First-principles data

r2SCAN with HSE06's shift run on melt-quenched amorphous GeTeSe (atomic ratio Ge:Te:Se = 27:17:56) (remark: a learned potential made the glass; this method failed a lab check: Tauc gap, between like materials) finished: computed optical band gap E_g from the Tauc plot = 1.36 eV
r2SCAN with HSE06's shift run on amorphous Hf68Ba32 oxynitride with 5% N (remark: a learned potential made the glass) finished: computed optical band gap E_g from the Tauc plot = 4.55 eV, refractive index at a wavelength of 633 nm = 1.994
r2SCAN with HSE06's shift run on melt-quenched amorphous GeSbSe (atomic ratio Ge:Sb:Se = 13:46:41) (remark: a learned potential made the glass; this method failed a lab check: Tauc gap, between like materials) finished: computed optical band gap E_g from the Tauc plot = 0.573 eV
r2SCAN with HSE06's shift run on melt-quenched amorphous Hf₁₂.₇Te₂₀.₇O₆₆.₇ (remark: a learned potential made the glass) finished: computed optical band gap E_g from the Tauc plot = 3.71 eV, refractive index at a wavelength of 633 nm = 2.088
r2SCAN with HSE06's shift run on melt-quenched amorphous Hf₂₈.₄Sr₃.₅Y₃.₂O₆₅ (remark: a learned potential made the glass) finished: computed optical band gap E_g from the Tauc plot = 5.58 eV, refractive index at a wavelength of 633 nm = 2.011
r2SCAN with HSE06's shift run on melt-quenched amorphous Si–B–O–N (23 at.% Si, 16.7 at.% B, 38.6 at.% O and 21.7 at.% N) (remark: a learned potential made the glass) finished: computed optical band gap E_g from the Tauc plot = 5.43 eV, refractive index at a wavelength of 633 nm = 1.636
r2SCAN with HSE06's shift run on amorphous In74Hf19W7 oxide (remark: a learned potential made the glass) finished: computed optical band gap E_g from the Tauc plot = 3.13 eV, refractive index at a wavelength of 633 nm = 2.107
r2SCAN with HSE06's shift run on melt-quenched amorphous Al₂₄.₈La₁₂.₄Sc₂.₈O₆₀ (remark: a learned potential made the glass) finished: computed optical band gap E_g from the Tauc plot = 5.93 eV, refractive index at a wavelength of 633 nm = 1.834
r2SCAN with HSE06's shift run on melt-quenched amorphous GeSbTeSe (atomic ratio Ge:Sb:Te:Se = 42:24:11:23) (remark: a learned potential made the glass; this method failed a lab check: Tauc gap, between like materials) finished: computed optical band gap E_g from the Tauc plot = 0.377 eV
r2SCAN with HSE06's shift run on melt-quenched amorphous Hf₂₈.₅Sr₃.₁Si₂.₇O₆₅.₆ (remark: a learned potential made the glass) finished: computed optical band gap E_g from the Tauc plot = 5.67 eV, refractive index at a wavelength of 633 nm = 2.010
r2SCAN with HSE06's shift run on melt-quenched amorphous Ta₂₆.₁Hf₂.₉O₇₁ (remark: a learned potential made the glass) finished: computed optical band gap E_g from the Tauc plot = 4.72 eV, refractive index at a wavelength of 633 nm = 2.089
r2SCAN with HSE06's shift run on amorphous Sb35Ge25Se40 (remark: a learned potential made the glass; this method failed a lab check: Tauc gap, between like materials) finished: computed optical band gap E_g from the Tauc plot = 0.674 eV